Relaxed structures from a DFT study of these cases:
- C on N's site with added H near the interface of Si3N4 on the polar faces of GaN
- C on N's site near the interface of Si3N4 on the polar faces of GaN

They can include metastable forms and reference structures, such as a clean host or a free molecule. Learned potentials proposed many of the starting structures, and made any amorphous part.

A periodic cell (CGa75H21N145Si50, charge +2, net moment 1 μB), relaxed in r2SCAN:
292
Lattice="11.4786 0 0 -0.4415 11.4701 0 -0.2932 -0.2245 23.9293" pbc="T T T"
H 7.25 10.287 0.015
N 10.176 1.222 0.436
N 0.047 6.628 0.538
N 9.192 4.4 0.682
N 6.999 1.959 0.781
N 3.85 2.713 0.837
N 0.766 3.574 0.834
N 6.14 4.978 0.758
N 3.072 5.77 0.845
N 2.189 8.852 0.803
N 10.548 9.632 0.756
N 4.31 11.088 0.778
N 8.312 7.351 0.916
N 5.276 8.074 0.883
N 1.692 0.455 1.011
N 7.429 10.395 1.002
Ga 8.735 2.503 1.248
Ga 10.138 7.828 1.335
Ga 9.237 10.966 1.311
Ga 6.556 0.268 1.447
Ga 0.332 1.755 1.392
Ga 5.715 3.177 1.408
Ga 10.952 4.888 1.416
Ga 4.763 6.259 1.41
Ga 1.799 7.016 1.356
Ga 0.837 10.097 1.382
Ga 3.479 0.928 1.489
Ga 2.594 4.091 1.467
Ga 7.854 5.558 1.455
Ga 3.939 9.328 1.49
Ga 7.009 8.606 1.555
N 0.371 1.733 3.336
N 8.81 2.494 3.259
N 10.982 4.826 3.331
N 1.709 7.089 3.336
N 10.124 7.844 3.294
N 0.835 10.133 3.328
N 9.234 10.932 3.284
N 6.547 0.189 3.395
N 3.484 0.941 3.409
N 5.667 3.25 3.362
N 2.583 3.998 3.403
N 7.888 5.541 3.372
N 4.826 6.311 3.376
N 3.926 9.358 3.404
N 7.016 8.604 3.456
Ga 1.696 0.448 4.012
Ga 10.093 1.225 3.995
Ga 7.025 1.988 3.963
Ga 3.917 2.741 4.036
Ga 0.819 3.516 4.005
Ga 9.224 4.259 3.974
Ga 6.113 5.024 4.014
Ga 3.04 5.805 3.985
Ga -0.035 6.596 4.006
Ga 8.366 7.326 4.007
Ga 2.145 8.852 4.017
Ga 10.538 9.642 3.963
Ga 7.468 10.415 4.006
Ga 5.247 8.072 4.058
Ga 4.368 11.142 4.063
N 10.109 1.211 5.95
N 7.022 1.973 5.928
N 9.234 4.256 5.918
N 3.037 5.795 5.945
N -0.043 6.568 5.945
N 8.364 7.328 5.943
N 10.552 9.644 5.913
N 1.703 0.448 5.96
N 3.914 2.731 5.978
N 0.823 3.499 5.952
N 6.122 5.018 5.95
N 5.245 8.083 5.991
N 2.146 8.868 5.96
N 7.472 10.398 5.956
N 4.358 11.148 5.998
Ga 7.897 5.531 6.537
Ga 6.579 0.193 6.601
Ga 3.464 0.954 6.626
Ga 0.391 1.723 6.628
Ga 8.777 2.48 6.583
Ga 5.689 3.231 6.59
Ga 2.59 4.015 6.602
Ga 10.991 4.781 6.586
Ga 4.8 6.288 6.602
Ga 1.728 7.075 6.591
Ga 10.13 7.867 6.572
Ga 7.028 8.604 6.573
Ga 3.913 9.357 6.615
Ga 0.825 10.139 6.623
Ga 9.233 10.897 6.607
N 8.772 2.477 8.533
N 5.677 3.215 8.541
N 11.002 4.783 8.54
N 7.887 5.524 8.461
N 1.739 7.077 8.534
N 10.15 7.898 8.504
N 7.026 8.596 8.525
N 6.567 0.17 8.561
N 3.461 0.951 8.577
N 0.402 1.717 8.597
N 2.588 4.007 8.562
N 4.802 6.275 8.552
N 3.915 9.339 8.553
N 0.839 10.139 8.588
N 9.232 10.893 8.566
Ga 9.212 4.283 9.116
Ga 6.141 4.999 9.144
Ga -0.037 6.598 9.131
Ga 8.392 7.294 9.084
Ga 10.099 1.212 9.192
Ga 7.007 1.958 9.18
Ga 3.908 2.734 9.208
Ga 0.838 3.507 9.236
Ga 3.027 5.788 9.198
Ga 5.261 8.065 9.15
Ga 2.153 8.848 9.22
Ga 7.466 10.368 9.191
Ga 4.335 11.124 9.174
Ga 1.72 0.433 9.284
Ga 10.565 9.664 9.273
N 9.186 4.339 11.044
C 8.368 7.383 11.024
N 10.07 1.244 11.133
N 6.109 4.948 11.105
N -0.048 6.646 11.055
N 5.248 8.036 11.092
N 4.288 11.081 11.112
N 6.998 1.945 11.154
N 3.894 2.737 11.175
N 0.823 3.531 11.242
N 3.008 5.787 11.162
N 2.156 8.826 11.181
N 7.444 10.382 11.159
N 1.731 0.433 11.269
N 10.596 9.777 11.313
Ga 10.947 4.885 11.637
Ga 6.487 0.139 11.708
Ga 8.776 2.558 11.692
Ga 7.816 5.602 11.699
Ga 4.801 6.242 11.704
Ga 10.114 7.953 11.73
Ga 5.666 3.189 11.759
Ga 1.679 7.05 11.814
Ga 6.993 8.584 11.76
Ga 3.937 9.275 11.753
Ga 3.5 0.944 11.863
Ga 0.354 1.709 11.851
Ga 2.606 4.028 11.879
Ga 9.143 10.997 11.861
Ga 0.947 10.111 12.003
H 3.786 1.109 13.444
H 0.215 1.54 13.393
N 6.122 -0.035 13.542
N 8.932 2.948 13.547
N 10.777 5.204 13.574
N 8.065 5.781 13.625
N 5.004 6.091 13.615
N 10.01 7.83 13.64
N 6.971 8.299 13.643
N 2.998 4.234 13.839
N 1.422 7.083 13.751
N 4.057 8.664 13.756
N 9.043 -0.021 13.927
N 5.597 3.114 13.884
H -0.034 4.533 13.982
N 1.562 9.782 13.962
H 6.583 3.344 14.071
Si 9.14 4.572 14.07
Si 8.406 7.427 14.149
H 4.26 9.604 14.133
Si 5.489 7.611 14.22
Si -0.22 6.828 14.267
H 0.456 2.678 14.441
Si 4.637 4.631 14.391
Si 2.389 8.316 14.493
H 9.345 10.955 14.474
Si 5.635 1.296 14.562
Si 6.981 11.139 14.613
Si 8.844 1.698 14.699
N 0.541 3.42 15.144
Si 0.893 10.581 15.248
N 7.271 1.345 15.276
Si 2.136 3.943 15.318
N 1.527 0.795 15.486
N 9.193 4.333 15.742
N 10.671 10.639 15.676
N 4.661 0.474 15.888
N 10.104 1.836 15.899
N 3.327 2.774 15.861
N 5.692 7.627 15.926
N 8.473 7.845 15.862
N 6.59 10.157 15.933
N -0.382 6.78 16.017
N 4.746 4.82 16.111
Si 3.026 1.161 16.247
Si 10.598 3.463 16.171
N 2.807 8.027 16.184
Si -0.103 0.797 16.273
H 9.033 5.125 16.351
N 1.965 5.274 16.417
Si 7.042 8.57 16.448
Si 9.809 7.576 16.902
Si 4.379 7.927 16.918
N 1.291 10.025 16.892
Si 5.281 10.861 16.919
Si 4.572 3.34 17.001
H 6.439 2.044 17.067
Si 3.466 5.396 17.221
Si 0.494 5.756 17.165
Si -0.362 10.19 17.297
N 4.245 9.583 17.526
N 11.079 4.202 17.61
Si 2.509 9.164 17.605
N 5.706 2.339 17.72
H 6.818 6.035 17.842
N 2.602 1.353 17.901
N 10.31 8.907 17.941
N -0.132 0.313 17.999
N 9.407 6.424 18.094
N 4.079 6.692 18.117
N 6.862 0.108 18.174
N 3.5 3.98 18.188
N 7.09 8.752 18.159
H 1.972 0.641 18.25
N 0.609 6.741 18.596
H 8.746 2.129 18.652
Si 7.934 5.98 18.798
Si 2.679 2.708 18.942
Si 7.38 10.345 18.881
N 9.649 2.194 19.117
Si 10.066 3.875 19.052
Si 5.927 1.253 19.163
N 8.363 4.414 19.336
N 2.118 8.837 19.336
Si 10.365 0.673 19.411
Si 10.572 6.499 19.381
N 8.987 10.66 19.5
Si 10.118 9.283 19.646
Si 6.514 8.112 19.727
Si 4.289 6.269 19.842
Si 1.615 7.255 19.943
N 4.99 -0.083 19.959
N 1.316 3.01 19.981
N 3.829 2.28 20.113
N 10.94 4.96 20.077
N 5.432 4.885 20.163
N 2.574 5.842 20.267
N 7.508 6.846 20.255
N 9.909 7.76 20.325
N 4.905 7.913 20.285
N 6.651 9.742 20.322
N 6.411 2.459 20.37
Si 7.127 4.024 20.438
N 2.149 0.307 20.493
Si 1.135 4.642 20.613
N -0.019 9.875 20.6
Si 1.725 10.05 20.576
Si 3.781 0.72 20.793
Si 4.907 3.351 20.755
Si 4.793 9.72 20.808
N 10.991 0.921 21.13
Si 1.13 1.574 21.051
H -0.381 10.691 21.109
Si 8.705 7.361 21.476
H 0.173 8.213 21.523
N 0.719 7.351 21.563
N 3.143 9.869 21.679
Si 7.274 10.084 21.919
N 8.368 0.279 22.149
N 7.367 4.294 22.174
N 0.791 4.806 22.323
N 8.222 8.74 22.327
N 4.518 3.625 22.41
N 9.56 6.013 22.363
N 5.541 10.134 22.411
H 7.566 0.818 22.499
N 4.07 0.923 22.475
Si 9.804 1.253 22.484
N 10.122 3.023 22.517
N 1.657 2.237 22.571
H 5.49 6.112 22.556
Si -0.149 6.221 22.646
Si 8.972 4.39 22.835
Si 5.79 4.718 22.939
Si 3.442 2.397 23.046
Si 0.373 3.337 23.04
Si 4.066 10.815 22.954
H 1.96 8.608 23.711
H 10.161 9.378 23.665
H 7.959 7.282 23.835
H 5.023 7.904 23.792

A periodic cell (CGa75H21N145Si50, charge +3), relaxed in r2SCAN:
292
Lattice="11.4786 0 0 -0.4415 11.4701 0 -0.2932 -0.2245 23.9293" pbc="T T T"
H 7.228 10.305 0.019
N 10.159 1.231 0.44
N 0.03 6.632 0.542
N 9.181 4.403 0.684
N 6.987 1.968 0.805
N 3.837 2.717 0.838
N 0.756 3.568 0.838
N 6.126 4.982 0.758
N 2.166 8.861 0.82
N 10.536 9.639 0.771
N 4.298 11.095 0.783
N 1.682 0.449 0.895
N 3.047 5.776 0.912
N 8.298 7.355 0.92
N 5.259 8.083 0.882
N 7.412 10.406 1.006
Ga 8.738 2.502 1.257
Ga 10.123 7.846 1.346
Ga 9.226 10.971 1.315
Ga 0.373 1.699 1.378
Ga 5.689 3.18 1.417
Ga 10.942 4.879 1.425
Ga 4.772 6.272 1.411
Ga 1.76 7.049 1.377
Ga 0.831 10.168 1.381
Ga 6.528 0.269 1.456
Ga 3.396 0.91 1.472
Ga 2.568 4.061 1.478
Ga 7.845 5.562 1.459
Ga 3.915 9.339 1.494
Ga 6.995 8.617 1.556
N 0.352 1.745 3.34
N 8.79 2.505 3.264
N 10.964 4.834 3.337
N 1.691 7.092 3.348
N 10.105 7.851 3.302
N 0.814 10.134 3.348
N 9.217 10.942 3.289
N 6.529 0.202 3.4
N 3.468 0.952 3.409
N 5.651 3.261 3.367
N 2.566 4.009 3.409
N 7.869 5.55 3.374
N 4.803 6.317 3.371
N 3.905 9.368 3.407
N 6.996 8.615 3.456
Ga 1.677 0.455 4
Ga 10.082 1.236 3.994
Ga 7.01 1.998 3.967
Ga 3.9 2.739 4.035
Ga 0.794 3.516 4.006
Ga 9.205 4.27 3.98
Ga 6.098 5.032 4.016
Ga 3.02 5.812 3.996
Ga -0.059 6.604 4.013
Ga 8.347 7.338 4.007
Ga 2.12 8.869 4.021
Ga 10.525 9.652 3.968
Ga 7.454 10.429 4.001
Ga 5.224 8.087 4.051
Ga 4.343 11.158 4.06
N 7.004 1.991 5.932
N 9.214 4.276 5.926
N 8.341 7.347 5.943
N 10.53 9.656 5.923
N 7.453 10.421 5.949
N 1.684 0.461 5.964
N 10.091 1.229 5.954
N 3.897 2.747 5.98
N 0.806 3.514 5.956
N 6.104 5.036 5.952
N 3.017 5.809 5.952
N -0.066 6.584 5.955
N 5.218 8.095 5.982
N 2.123 8.879 5.966
N 4.339 11.163 5.999
Ga 7.879 5.554 6.544
Ga 6.559 0.211 6.596
Ga 3.443 0.968 6.623
Ga 0.376 1.735 6.627
Ga 8.761 2.497 6.586
Ga 5.671 3.248 6.592
Ga 2.572 4.028 6.605
Ga 10.974 4.794 6.591
Ga 4.781 6.303 6.602
Ga 1.706 7.09 6.595
Ga 10.102 7.884 6.58
Ga 6.999 8.628 6.552
Ga 3.891 9.372 6.608
Ga 0.804 10.155 6.623
Ga 9.215 10.915 6.604
N 8.758 2.501 8.538
N 5.663 3.237 8.544
N 10.988 4.798 8.546
N 7.873 5.558 8.473
N 1.716 7.092 8.539
N 10.12 7.914 8.52
N 6.986 8.638 8.489
N 3.891 9.358 8.549
N 6.548 0.195 8.56
N 3.445 0.971 8.58
N 0.389 1.733 8.601
N 2.575 4.023 8.564
N 4.788 6.292 8.553
N 0.819 10.156 8.596
N 9.217 10.913 8.568
Ga 9.198 4.309 9.123
Ga -0.063 6.612 9.136
Ga 8.33 7.359 9.1
Ga 5.238 8.088 9.135
Ga 10.086 1.232 9.192
Ga 6.994 1.98 9.18
Ga 3.895 2.753 9.212
Ga 0.827 3.521 9.24
Ga 6.132 5.018 9.152
Ga 3.011 5.804 9.197
Ga 2.133 8.863 9.219
Ga 7.448 10.393 9.172
Ga 4.318 11.143 9.167
Ga 1.706 0.45 9.285
Ga 10.546 9.678 9.279
C 8.376 7.368 11.026
N 10.066 1.252 11.136
N 9.19 4.34 11.053
N 6.123 4.965 11.112
N -0.05 6.647 11.062
N 5.241 8.053 11.082
N 7.44 10.393 11.148
N 4.279 11.095 11.11
N 6.993 1.954 11.155
N 3.889 2.756 11.178
N 0.823 3.539 11.246
N 3.006 5.804 11.154
N 2.148 8.837 11.183
N 1.728 0.443 11.278
N 10.581 9.771 11.326
Ga 10.949 4.885 11.645
Ga 6.476 0.152 11.702
Ga 8.769 2.564 11.698
Ga 7.84 5.623 11.723
Ga 4.801 6.252 11.696
Ga 10.096 7.935 11.749
Ga 6.982 8.602 11.722
Ga 3.926 9.291 11.748
Ga 5.663 3.207 11.764
Ga 1.679 7.059 11.814
Ga 3.497 0.968 11.859
Ga 0.349 1.723 11.858
Ga 2.601 4.054 11.907
Ga 9.139 11.006 11.862
Ga 0.935 10.12 12.003
H 0.206 1.54 13.398
N 6.113 -0.04 13.537
H 3.844 1.134 13.453
N 8.935 2.954 13.554
N 10.788 5.204 13.586
N 5.026 6.093 13.605
N 6.984 8.294 13.617
N 8.076 5.784 13.655
N 10.02 7.826 13.662
N 2.978 4.274 13.82
N 1.422 7.103 13.751
N 4.064 8.67 13.754
N 9.035 -0.014 13.928
N 5.589 3.122 13.872
H -0.022 4.53 13.99
N 1.566 9.793 13.963
H 6.569 3.354 14.08
Si 9.153 4.571 14.089
H 4.27 9.609 14.13
Si 8.416 7.431 14.162
Si 5.494 7.609 14.21
Si -0.208 6.826 14.281
Si 4.603 4.632 14.37
Si 5.593 1.302 14.539
H 0.453 2.668 14.453
Si 2.394 8.326 14.483
H 9.335 10.959 14.473
Si 6.972 11.155 14.609
Si 8.835 1.705 14.703
N 0.55 3.408 15.157
N 7.25 1.352 15.261
Si 2.16 3.925 15.29
Si 0.887 10.579 15.252
N 1.519 0.791 15.495
N 10.665 10.633 15.681
N 9.204 4.329 15.759
N 4.654 0.459 15.891
N 10.094 1.833 15.907
N 3.342 2.752 15.86
N 5.699 7.632 15.919
N 8.476 7.855 15.87
N 6.588 10.158 15.922
N -0.375 6.779 16.03
N 4.734 4.819 16.099
Si 10.609 3.454 16.181
N 2.813 8.028 16.18
Si -0.111 0.795 16.276
Si 3.016 1.162 16.26
H 9.04 5.122 16.364
N 1.967 5.261 16.419
Si 7.044 8.575 16.452
Si 9.815 7.577 16.907
Si 4.385 7.915 16.916
N 1.286 10.016 16.896
Si 5.277 10.864 16.909
Si 4.555 3.331 16.982
H 6.432 2.04 17.063
Si 3.469 5.389 17.215
Si 0.501 5.746 17.169
Si -0.365 10.192 17.301
N 4.239 9.577 17.515
N 11.08 4.201 17.624
Si 2.504 9.16 17.611
N 5.69 2.323 17.711
H 6.821 6.034 17.844
N 2.59 1.342 17.913
N -0.138 0.311 18.005
N 10.31 8.906 17.951
N 9.411 6.431 18.107
N 4.078 6.689 18.115
N 6.849 0.103 18.171
N 3.509 3.985 18.197
N 7.085 8.757 18.161
H 1.973 0.629 18.28
N 0.614 6.737 18.605
H 8.744 2.132 18.661
Si 7.937 5.979 18.8
Si 2.679 2.709 18.937
Si 7.374 10.35 18.886
N 9.647 2.196 19.126
Si 10.069 3.872 19.061
Si 5.906 1.252 19.157
N 8.37 4.418 19.347
N 2.116 8.838 19.341
Si 10.366 0.677 19.421
Si 10.578 6.503 19.39
N 8.982 10.665 19.503
Si 10.11 9.296 19.646
Si 6.511 8.121 19.727
Si 4.291 6.269 19.839
Si 1.619 7.257 19.95
N 4.982 -0.093 19.956
N 1.322 3.015 19.98
N 3.844 2.271 20.094
N 10.953 4.964 20.085
N 5.44 4.89 20.161
N 2.58 5.849 20.283
N 7.516 6.86 20.255
N 9.899 7.767 20.332
N 4.905 7.913 20.283
N 6.648 9.747 20.327
N 6.409 2.462 20.357
Si 7.13 4.022 20.442
N 2.145 0.308 20.501
Si 1.152 4.643 20.625
N -0.026 9.874 20.608
Si 1.722 10.053 20.588
Si 3.779 0.72 20.795
Si 4.902 3.355 20.751
Si 4.788 9.721 20.817
N 10.99 0.922 21.138
Si 1.129 1.579 21.058
H -0.391 10.681 21.135
Si 8.696 7.364 21.496
H 0.173 8.231 21.53
N 0.694 7.354 21.555
N 3.137 9.866 21.684
Si 7.265 10.092 21.927
N 8.361 0.285 22.144
N 7.363 4.29 22.175
N 0.789 4.82 22.333
N 8.21 8.743 22.332
N 4.511 3.628 22.405
N 9.553 6.012 22.361
N 5.532 10.139 22.412
H 7.557 0.827 22.483
N 4.078 0.93 22.47
Si 9.802 1.253 22.503
N 10.124 3.029 22.514
N 1.669 2.275 22.551
H 5.488 6.112 22.552
Si -0.161 6.227 22.661
Si 8.968 4.385 22.843
Si 5.786 4.718 22.941
Si 3.432 2.396 23.05
Si 0.373 3.34 23.047
Si 4.054 10.82 22.967
H 1.933 8.63 23.728
H 10.164 9.395 23.679
H 7.944 7.287 23.841
H 5.008 7.917 23.791

A periodic cell (CGa75H21N145Si50, charge +3), relaxed in r2SCAN:
292
Lattice="11.4786 0 0 -0.4415 11.4701 0 -0.2932 -0.2245 23.9293" pbc="T T T"
H 7.26 10.211 0.038
N 10.166 1.22 0.441
N 0.035 6.615 0.559
N 9.185 4.394 0.699
N 1.692 0.413 0.835
N 7 1.947 0.816
N 3.841 2.701 0.846
N 0.766 3.555 0.838
N 6.139 4.965 0.782
N 2.177 8.838 0.82
N 10.545 9.61 0.785
N 4.301 11.081 0.787
N 3.066 5.76 0.876
N 5.278 8.061 0.913
N 8.309 7.329 0.956
N 7.425 10.371 1.022
Ga 8.749 2.48 1.234
Ga 0.411 1.662 1.336
Ga 9.24 10.952 1.293
Ga 6.533 0.243 1.423
Ga 3.376 0.885 1.444
Ga 5.692 3.152 1.398
Ga 10.955 4.857 1.417
Ga 4.76 6.243 1.412
Ga 1.792 7.014 1.35
Ga 10.139 7.818 1.351
Ga 0.851 10.161 1.364
Ga 2.585 4.068 1.456
Ga 7.849 5.535 1.478
Ga 3.922 9.322 1.478
Ga 7.009 8.586 1.582
N 0.37 1.707 3.324
N 8.81 2.47 3.271
N 10.977 4.798 3.349
N 1.705 7.063 3.347
N 10.108 7.812 3.336
N 9.232 10.902 3.287
N 6.541 0.154 3.389
N 3.483 0.911 3.4
N 5.661 3.226 3.373
N 2.579 3.971 3.402
N 7.885 5.514 3.42
N 4.825 6.282 3.397
N 3.917 9.332 3.406
N 0.827 10.089 3.352
N 7.02 8.571 3.5
Ga 7.022 1.951 3.916
Ga 10.546 9.622 3.949
Ga 1.693 0.415 3.963
Ga 10.112 1.197 3.961
Ga 3.901 2.695 4.001
Ga 0.819 3.467 3.973
Ga 9.229 4.221 3.967
Ga 6.101 4.987 4.009
Ga 3.027 5.772 3.956
Ga -0.03 6.569 3.991
Ga 8.364 7.295 4.026
Ga 5.226 8.053 4.037
Ga 2.133 8.832 4.006
Ga 7.471 10.403 3.981
Ga 4.354 11.122 4.038
N 10.122 1.163 5.936
N 7.02 1.923 5.9
N 0.833 3.457 5.939
N 3.027 5.758 5.936
N 10.549 9.608 5.929
N 1.701 0.409 5.951
N 3.901 2.687 5.959
N 9.239 4.214 5.962
N 6.115 4.974 5.99
N -0.037 6.54 5.953
N 5.227 8.056 5.984
N 2.145 8.832 5.97
N 7.474 10.374 5.951
N 4.357 11.11 5.996
N 8.352 7.28 6.061
Ga 8.774 2.397 6.529
Ga 5.671 3.148 6.535
Ga 11.033 4.744 6.544
Ga 7.884 5.445 6.499
Ga 10.173 7.846 6.543
Ga 6.975 8.616 6.518
Ga 6.569 0.156 6.58
Ga 3.455 0.911 6.6
Ga 0.401 1.682 6.601
Ga 2.597 3.974 6.578
Ga 4.772 6.268 6.559
Ga 1.741 7.045 6.581
Ga 3.9 9.332 6.608
Ga 0.833 10.112 6.604
Ga 9.235 10.864 6.589
N 8.773 2.376 8.484
N 5.662 3.107 8.486
N 11.072 4.753 8.503
N 4.77 6.263 8.512
N 1.73 7.047 8.54
N 7.002 8.577 8.526
N 6.572 0.112 8.558
N 3.459 0.89 8.567
N 0.411 1.678 8.591
N 2.618 3.97 8.553
N 10.133 7.854 8.565
N 3.92 9.292 8.563
N 0.836 10.089 8.591
N 9.234 10.839 8.562
N 7.886 5.46 8.682
Ga 8.351 7.303 8.655
Ga 9.359 4.11 8.982
Ga 5.96 4.888 9.03
Ga -0.024 6.556 9.122
Ga 10.122 1.147 9.18
Ga 7.007 1.894 9.163
Ga 3.896 2.661 9.206
Ga 0.891 3.452 9.229
Ga 3.013 5.755 9.2
Ga 5.249 8.023 9.154
Ga 2.159 8.815 9.226
Ga 7.476 10.347 9.196
Ga 4.339 11.08 9.172
Ga 1.726 0.386 9.272
Ga 10.573 9.649 9.273
N 9.345 4.126 10.917
Ga 7.846 5.242 10.87
N 6.026 4.81 10.986
N 10.106 1.167 11.125
N 7.018 1.874 11.136
N -0.061 6.622 11.056
N 5.357 7.968 11.101
N 4.31 11.024 11.113
N 3.888 2.676 11.164
N 0.875 3.5 11.235
N 3.054 5.771 11.155
N 2.191 8.787 11.193
N 7.491 10.291 11.173
N 1.74 0.391 11.259
N 10.594 9.743 11.301
Ga 11.013 4.824 11.618
Ga 6.5 0.076 11.73
Ga 8.801 2.447 11.669
Ga 4.869 6.183 11.728
Ga 5.65 3.088 11.778
Ga 1.748 7.011 11.848
Ga 7.05 8.545 11.83
Ga 3.989 9.222 11.761
Ga 3.511 0.899 11.871
Ga 0.385 1.679 11.851
Ga 2.65 4.01 11.937
Ga 10.379 7.985 11.876
Ga 9.156 10.974 11.907
Ga 1.024 10.106 12.044
C 8.179 6.68 12.063
N 8.322 6.19 13.277
H 3.761 1.074 13.447
H 0.203 1.532 13.385
N 8.876 3.032 13.484
N 10.769 5.309 13.518
N 6.107 -0.025 13.557
N 5.216 6.088 13.616
N 10.132 8.038 13.733
N 6.999 8.476 13.733
N 5.574 3.117 13.845
N 2.991 4.358 13.794
N 1.435 7.152 13.755
N 4.089 8.669 13.756
N 9.032 0.031 13.923
Si 9.155 4.664 13.919
H -0.071 4.62 14.005
N 1.58 9.846 13.977
H 6.557 3.325 14.057
H 4.307 9.616 14.116
Si 8.515 7.8 14.248
Si -0.162 6.908 14.333
Si 5.531 7.64 14.264
H 0.43 2.748 14.404
Si 4.602 4.662 14.374
Si 2.407 8.376 14.516
H 9.349 11.054 14.502
Si 5.579 1.314 14.58
Si 6.965 11.182 14.638
Si 8.803 1.775 14.68
N 0.519 3.53 15.059
N 7.247 1.403 15.252
Si 2.174 3.966 15.254
Si 0.881 10.657 15.257
N 1.493 0.872 15.487
N 9.148 4.5 15.594
N 10.651 10.706 15.681
N 10.079 1.938 15.845
N 3.348 2.778 15.831
N 4.64 0.482 15.902
N 8.507 7.982 15.927
N -0.377 6.834 16.043
N 5.707 7.675 15.961
N 6.586 10.222 15.971
Si 10.559 3.572 16.091
N 4.723 4.854 16.095
H 8.997 5.263 16.244
N 2.807 8.081 16.186
Si -0.134 0.878 16.279
Si 2.999 1.218 16.274
N 1.953 5.29 16.403
Si 7.025 8.649 16.512
Si 4.37 7.96 16.948
N 1.285 10.086 16.89
Si 4.529 3.358 16.986
Si 9.844 7.649 16.971
Si 5.261 10.909 16.959
H 6.426 2.091 17.089
Si 3.451 5.416 17.22
Si 0.502 5.774 17.179
Si -0.368 10.27 17.313
N 11.002 4.26 17.557
Si 2.496 9.216 17.623
N 4.238 9.614 17.55
N 5.679 2.376 17.725
H 6.804 6.099 17.849
N 2.59 1.379 17.92
N -0.172 0.389 17.991
N 10.342 8.972 17.978
N 9.39 6.479 18.105
N 4.06 6.719 18.119
N 6.849 0.155 18.199
N 3.489 4.02 18.196
N 7.086 8.799 18.199
H 2.086 0.623 18.356
N 0.597 6.765 18.602
H 8.671 2.168 18.752
Si 7.915 6.031 18.812
Si 2.674 2.748 18.943
Si 7.369 10.398 18.92
Si 10.028 3.911 19.038
N 9.616 2.237 19.117
Si 5.894 1.302 19.178
N 8.336 4.458 19.328
N 2.087 8.877 19.342
Si 10.346 0.726 19.43
Si 10.561 6.53 19.401
N 8.982 10.705 19.517
Si 10.116 9.332 19.688
Si 6.5 8.15 19.762
Si 4.273 6.296 19.851
N 4.972 -0.056 19.964
N 1.299 3.044 19.96
Si 1.603 7.288 19.959
N 3.827 2.308 20.114
N 10.923 4.979 20.061
N 5.42 4.923 20.183
N 2.56 5.877 20.277
N 7.495 6.881 20.274
N 9.894 7.796 20.336
N 4.888 7.944 20.29
N 6.639 9.78 20.347
N 6.403 2.499 20.38
Si 7.108 4.067 20.445
N 2.139 0.338 20.499
Si 1.121 4.664 20.615
N -0.031 9.913 20.646
Si 1.712 10.085 20.605
Si 3.771 0.751 20.805
Si 4.894 3.384 20.77
Si 4.774 9.753 20.823
N 10.984 0.962 21.132
Si 1.128 1.614 21.052
H -0.385 10.733 21.156
Si 8.692 7.395 21.497
H 0.162 8.246 21.543
N 0.698 7.377 21.572
N 3.127 9.887 21.689
Si 7.252 10.118 21.945
N 8.354 0.309 22.15
N 7.362 4.319 22.185
N 0.768 4.836 22.323
N 8.202 8.769 22.349
N 4.513 3.645 22.428
N 9.546 6.039 22.377
N 5.521 10.156 22.426
N 4.072 0.945 22.481
H 7.551 0.86 22.477
Si 9.799 1.271 22.497
N 1.675 2.309 22.537
N 10.117 3.043 22.531
H 5.489 6.129 22.598
Si -0.165 6.242 22.657
Si 8.968 4.404 22.845
Si 0.378 3.357 23.042
Si 5.787 4.727 22.956
Si 4.04 10.832 22.967
Si 3.425 2.41 23.051
H 1.944 8.61 23.726
H 10.173 9.358 23.693
H 5.039 7.89 23.822
H 7.954 7.245 23.873
